DFT results

MACE-MPA-0+D3(BJ) (machine-learned potential) run on YSc2Al2N5 (space group R3m, rhombohedral) finished: ΔEf = -1.64 eV/atom